Computed values

1. HfTiSi4 (space group F222), Ta substituting for Hf, 1 in 6: PBE cell parameter a 4.928 angstrom, b-axis lattice constant 8.453 angstrom, unit cell dimension c 8.743 angstrom, mean dopant–neighbour distance over the 10 closest atoms 2.724 angstrom, volume change per atom -0.987 %
2. NbSSe (space group P-3m1): PBE+D3(BJ) cell parameter a 3.367 angstrom, unit cell dimension c 12.20 angstrom, D_calc 5.656 g cm⁻³, average nearest-neighbour interatomic distance 2.505 angstrom, mean interlayer distance 6.098 angstrom